When the gas-phase reaction TaF4(NEtMe) → TaHF4 + MeN=CHMe is calculated with PBE0-D3(BJ) (remark: not checked against measurements; the saddle lies below the separated products), the single-step enthalpy barrier at 298 K is 169.3 kJ/mol and the molar entropy of activation for one step at 298 K and 1 bar is -13 J/(mol K).
We ran scalar-relativistic CCSD(T) on a pair of neutral Ne and Ca atoms in vacuum (lowest electronic state found, relative to the separate atoms) (remark: not checked against measurements) and found that its interatomic potential energy U(r) at r = 1.5 Å is 7.105 eV, its interatomic potential energy U(r) at r = 1.6 Å is 4.692 eV, its interatomic potential energy U(r) at r = 1.8 Å is 2.108 eV, its interatomic potential energy U(r) at r = 2 Å is 1.044 eV, its interatomic potential energy U(r) at r = 2.2 Å is 0.601 eV and its interatomic potential energy U(r) at r = 2.4 Å is 0.397 eV.
When the gas-phase dissociative ionization e⁻ + BH2(NEtMe) → BH2⁺ + NEtMe + 2 e⁻ is calculated with B2GP-PLYP-D3(BJ)//ωB97X-D3(BJ) (remark: not checked against measurements), the thermodynamic energy threshold E_thr at 0 K is 13.76 eV.
We ran r²SCAN-D4/SMD//B3LYP-D4 on the Ge–Ge bond-breaking reaction of F⁻ with GeH(GeH3)(SiH3)-GeH3, a cluster model for SiGe, in water (3 further explicit waters, etchant at 1 mol/L, direct path with no adduct) (remark: this method missed its lab check) and found that its ΔG of the reactant complex vs. separated reactants (25 °C) is 33.2 kJ/mol, its Gibbs free energy of the intermediate (bond cleaved, new group on the central atom) relative to the separated reactants at 25 °C is 139.2 kJ/mol, its relative Gibbs energy of TS2 (Ge-O formation and H transfer, 25 °C, separated reactants = 0) is 153.7 kJ/mol and its Gibbs free energy of the product complex relative to the separated reactants at 25 °C is 76.8 kJ/mol.
We ran r²SCAN+rVV10 on a free-standing (-101) film of 10 cation layers cut from monoclinic (P21/c) HfO2 (bare) (remark: not checked against measurements; the k-mesh can miss a band edge) and found that its depth of the bulk conduction band minimum below the mean vacuum level of the two faces is 2.44 eV.
We ran rev-vdW-DF2 on the band of the Si-H stretch of SiH2 bonded to Cl and Si (2 modes per cell) at the reacting site after the step SiH3Cl(g) → SiH2Cl* + H* (at the two atoms of one dimer (bare Si and bare Si)) on clean Si(001)-2×1 (2.4 nm² cell) (remark: the product may have lower forms) and found that its average interatomic distance in the bonds that stretch is 1.496 Å.
When the gas-phase reaction RuCpI(CO)2 → RuI(CO)2 + Cp is calculated with r²SCAN-D4//PBE0-D3(BJ) (remark: not checked against measurements), the BDE_298 is 345.6 kJ/mol.
We ran rev-vdW-DF2 with HSE06 band edges on arsenic in an interstitial position in alpha-Al2O3 (space group R-3c) (with the pure elements as reservoirs) (remark: a lower state may be missing; an unsure finite-size correction; not checked against measurements) and found that its defect formation energy with EF halfway between the VBM and CBM is 10.08 eV and its stable charge state q at midgap EF is 3 e.
When a Ga atom (neighbours O at 1.81, 1.82, 1.86 and 1.91 Å; nearest metal Ga at 3.20 Å) in amorphous InGaZnO_x (In/Ga/Zn molar ratio 2/1/2) (defect-free, quenched sample 1) is calculated with LAK ΔSCF on r²SCAN geometries (remark: not checked against measurements; a learned potential made the glass), the Ga 2p core-level shift (CLS) from the mean Ga binding energy in the pristine film is 0.29 eV.
We ran DFT (r2SCAN) on an In atom (bonded to 5 O; 2.83 Å from the defect) at an O vacancy (charge 0; the missing O was bonded to 3 In; nearest metals In at 1.8 Å, In at 2.2 Å, In at 2.3 Å, In at 2.8 Å and Ga at 3.8 Å) in amorphous In-Ga oxide (In:Ga = 3:1) (remark: not checked against measurements; a learned potential made the glass; with the core hole its sign may differ) and found that its ΔEB(In 1s, initial state) with respect to the pristine-film In average is 0.07 eV and its initial-state In 1s core-level shift (CLS) from the same atom's binding energy in the pristine structure is 0.07 eV.
When an O atom (neighbours Zn at 1.97 Å (which has 4 O), In at 2.23 Å (6 O), In at 2.26 Å (6 O), In at 2.27 Å (6 O)) in InGaZnO4 (amorphous, quench rate = 3 K/ps) (defect-free, quenched sample 4, 1 eV broadening, energy scale calibrated to ZnO's measured peak) is calculated with r²SCAN with a full core hole (remark: not checked against measurements; a learned potential made the glass), the σ_peak (O K-edge absorption, 1st of 3 peaks) is 1.25 Mb, the maximum cross-section σ_max of O K-edge absorption peak 2 of 3 is 0.75 Mb and the O K-edge XANES peak cross-section (peak 3 of 3) is 0.66 Mb.
When the Zn(OH)4²⁻ ion in water solution (tetrahedral, singlet) is calculated with B3LYP-D4/C-PCM with no outer waters, the length of the O–H bond to the most positive H atom is 0.967 Å, the vibrational zero-point energy is 121.9 kJ/mol, the Zn–L sym. str. harmonic freq. is 435 cm⁻¹ and the CN_Zn is 4.